## the reaction CoCl2* → CoCl* + Cl* on Si-terminated CoSi2(111)
rev-vdW-DF2 results
remark: this method missed its lab check
activation barrier relative to the adsorbed reactant: 0.24 eV
TS energy vs. gas-phase reactant: -3.31 eV

## diamond cubic Si [Fd-3m], interstitial Ge, charge +1, spin 1/2, about C3v symmetry, nucleus: Si with 4 Si at 2.34 to 2.49 Å and 1 Ge at 2.46 Å, 2.46 Å from the atom with the most spin, mean of 3 alike
DD-PBE0 on HSE06 geometries results
remark: this charge is never the stable one; probably depends on the cell's size; the isotropic part lacks core polarization
isotropic part of the ²⁹Si hyperfine tensor: -29.1 MHz
b(²⁹Si) (A∥ = a + 2b): -2.26 MHz

## aqueous-phase complexation reaction Ti(C2H4NO2)(OH)3(H2O) + C2H5NO2 ⇌ Ti(C2H4NO2)2(OH)2 + 2 H2O, ligand, in any protonation state: glycinate
ωB97M-V/C-PCM//B3LYP-D4 with no outer waters results
remark: not checked against measurements, and ωB97M-V/SMD's mean absolute error on binding constants is 8.1 log units
log10(Keq) at T = 25 °C: 5.9

## MnCl2(10-14), reaction Mn(NH3)2* + 2 Cl* → Mn vacancy + MnCl2(NH3)2(g) at a top Mn atom (originally bonded to 5 Cl), 1.58 nm² cell
r2SCAN+rVV10 results
remark: not checked against measurements
desorption energy (E_des) of the etch product: 2.62 eV

## addition reaction MoOF4 + BH3 → MoH(BH2O)F4 in the gas phase
r2SCAN-D4//ωB97X-D3(BJ) results
remark: not checked against measurements
singlet TS enthalpy at 298 K with respect to the isolated reactants (step 2 of 2): 16.9 kJ/mol

## amorphous In-Ga-Zn oxide (In:Ga:Zn = 1:1:2), O atom (bonded to 2 In and 2 Zn at 1.92 to 2.16 Å), defect-free, quenched sample 4
LAK on r2SCAN geometries results
remark: such values missed their lab check; a learned potential made the glass
NQCC C_Q for ¹⁷O: 1.90 MHz

## gas-phase dissociation of the loosely bound GaCl(OH2)⁻ complex into GaCl⁻ and H2O
ωB97M-V//ωB97X-D3(BJ) results
remark: not checked against measurements
ΔE_diss(0 K): 0.41 eV

## first transition state in the aqueous cleavage of the Si-O bond of SiF3-OSi(OH)3 (a cluster model of SiO2) by F⁻ with NH4⁺, 3 further explicit waters, etchant at 1 mol/L, its parts already together, associative path; at this point: Si-F forms
B3LYP-D4/C-PCM results
Si–O distance to the leaving group: 1.583 Å
magnitude of the imaginary frequency ν‡: 77 cm-1
d(Si–F) of the forming bond: 2.561 Å
∠(incoming group···central atom–leaving group): 80 deg

## gaseous SiCl(OMe)3, name: chlorotrimethoxysilane
ωB97M-V without VV10//ωB97X-D3(BJ) results
molecular dipole moment: 0.02 D

## the first intermediate in the aqueous cleavage of the Si-N bond of Si(NH2)3-NHSiH3 (a cluster model of silicon nitride) by H2O2 (keeping its O-O bond), 3 further explicit waters, etchant at 1 mol/L, associative path; at this point: adduct
B3LYP-D4/C-PCM results
Si–N distance to the leaving group: 1.747 Å
new-bond length d(Si–O): 1.791 Å
angle subtended at the central atom by the added group and the leaving group: 86 deg

## H-terminated Si0.5Ge0.5(001)-(2×1) apart from the reaction site, reaction SiH2Cl2(g) → SiH2Cl* + Cl* (dissociative adsorption) at the two atoms of one dimer (bare Si and bare Si), 2.46 nm² cell
rev-vdW-DF2//r2SCAN+rVV10 results
remark: not checked against measurements; one random arrangement of the alloy
adsorption energy of the reactant before it reacts (negative values mean binding): -0.39 eV
energy of reaction, from isolated reactants to product: -2.15 eV

## Ru(0001)-(2×2) with 0.25 ML of O in hcp sites, Si atom (bonded to N and 3 C) of intact adsorbed SiMe3(NEt2), coverage 0.99 per nm²
PBEsol ΔSCF on r2SCAN+rVV10 geometries results
remark: not checked against measurements; the hole is probably overscreened in this small cell
core-level Si 2p3/2 binding-energy shift (relative to Si bonded to N and 3 C in gaseous SiMe3(NEt2), after adding the adsorbate-free surface's work function): -0.04 eV

## layered hexagonal (held flat) AlN with Gd on 16.7% of the cation sites, clamped to the wurtzite phase's (0001) plane at +2% biaxial strain, one quasi-random Al40Gd8N48 cell
HSE06 on r2SCAN+rVV10 geometries results
remark: not checked against measurements; 4f levels left out
valence-band maximum (VBM) position vs. that of the WZ film, with energies lined up at the anions: 1.12 eV
conduction-band edge referenced to that of the wurtzite film, with anion-site alignment: -0.25 eV

## surface reaction CH2CHCHCH_ads → CHCHCHCH_ads + H_ads on single-crystal Mo(110)
r2SCAN+rVV10//rev-vdW-DF2 results
remark: not checked against measurements
surface reaction energy ΔE, each adsorbate in its own cell: -0.67 eV

## aqueous [In(C3H6NO3)(H2O)4]²⁺, octahedral, singlet, ligand bound by 1 amine N and 1 carboxyl O, protonated at alcohol O; ligand, in any protonation state: L-serinate
ωB97M-V/SMD//B3LYP-D4 with 12 explicit outer waters results
intrinsic atomic orbital charge summed over the explicit outer waters: 0.66 e

## low-density a-InGaZnO4 model with ρ = 5.53 g·cm⁻³, Zn atom (bonded to 4 O; 3.41 Å from the defect) at interstitial H (charge -1; as H on metal; nearest metals Zn at 1.6 Å, Zn at 1.7 Å, In at 3.2 Å, In at 3.4 Å and Zn at 3.4 Å)
HSE06 on r2SCAN geometries results
remark: such values missed their lab check; a learned potential made the glass; usually not the lowest form at this charge
⁶⁷Zn NQCC (C_Q): -17.6 MHz

## hydroxylated α-Al2O3(0001) termination with 15.3 μ-OH/nm², C atom (in C9H17N2Zr; bonded to H, 2 C and Zr; one of 5 alike) of the adsorbed product of the step O-H* + ZrCp(NMe2)3 → O-Zr(C5H5)(NMe2)2* + HNMe2, coverage 0.73 per nm²
r2SCAN+rVV10 results
remark: the product may have lower forms
d(C–H): 1.08 Å
bond length d(C-C): 1.41 Å
d(C–Zr): 2.58 Å
z − z(top heavy atom of the adsorbate-free surface): 3.0 Å

## α-cristobalite SiO2(101) with 4.9 single silanols per nm², Al atom (in AlCl3HHfO2; bonded to 2 O, and to 2 O of the surface) of the adsorbed product of the step Al-O-H* + HfCl4 → Al-O-HfCl3* + HCl (earlier: AlMe3 monomer binds at O-H and loses Me as CH4, then H2O replaces the grafted group's Me with OH, releasing CH4 (twice)), coverage 0.61 per nm²
PBEsol ΔSCF on r2SCAN+rVV10 geometries results
remark: its lab check passed, but had no case like this; its calibration, in a metal, may not carry over; the product may have lower forms
binding energy Eb of the aluminum 2p3/2 level with respect to the vacuum level of the surface without adsorbates (calibrated to one measured line): 80.06 eV

## single gas-phase pair of neutral Ne and V atoms, lowest electronic state found, relative to the separate atoms
scalar-relativistic MP2 results
remark: not checked against measurements
interatomic potential at 0.4 Å: 1001.2 eV
interatomic potential at 0.45 Å: 712.0 eV
interatomic potential at 0.5 Å: 510.5 eV
interatomic potential at 0.6 Å: 277.4 eV
interatomic potential at 0.7 Å: 163.6 eV
interatomic potential at 0.8 Å: 104.3 eV

## the gas-phase dissociation PdI2 → PdI + I
B2GP-PLYP-D3(BJ)//ωB97X-D3(BJ) results
remark: not checked against measurements; includes a large, rough spin-orbit shift
bond dissociation energy D_0: 1.89 eV

## the gas-phase reaction Si(OCH3)3(CH2CH2CH3) + C6H5OH → Si(OCH3)2(OC6H5)(CH2CH2CH3) + CH3OH, second reactant: a molecular model of a phenolic hydroxyl; surface modeled: an oxidised carbon mask, or a resist
ωB97M-V//ωB97X-D3(BJ) results
Eckart tunneling coefficient of the highest-lying transition state at 100 °C: 1.1
Eckart tunneling coefficient of the highest-lying transition state at 200 °C: 1
Eckart tunneling coefficient of the highest-lying transition state at 300 °C: 1
Eckart tunneling coefficient of the highest-lying transition state at 400 °C: 1

## amorphous oxide of In and Ga in the atomic ratio 1:1, O atom (bonded to 1 In and 3 Ga at 1.86 to 2.17 Å), defect-free, quenched sample 2
r2SCAN with semicore states results
remark: such values missed their lab check; a learned potential made the glass
NQCC C_Q for ¹⁷O: -3.49 MHz

## PtBr2 + Br channel of gas-phase PtBr3 dissociation
PBE0-D3(BJ)//ωB97X-D3(BJ) results
remark: not checked against measurements
bond dissociation energy D_0: 1.63 eV

## hexagonal gallium(III) nitride, O(N)–F(i) complex, charge +1, spin 1/2, about C1 symmetry, nucleus: Ga with 4 N at 1.94 to 1.95 Å, 1.95 Å from the atom with the most spin
r2SCAN on HSE06 geometries results
remark: this charge is never the stable one
⁶⁹Ga quadrupolar coupling constant CQ: 15.8 MHz
net unpaired spin inside the atomic Voronoi polyhedron: -0.008 electrons